Simulation summary

Q: What does PBEsol give for Si: the Si(001) surface with 1 C, 1 Si, 1 Sn and 2 H added, structure df902f?
A: The energy from the start is -2.48 eV.